First-principles data

tetragonal Ru4V3Ti (P4/mmm, no. 123)
functional: DFT-r2SCAN
DOS near EF (about ±0.2 eV): 1.259 states/eV per atom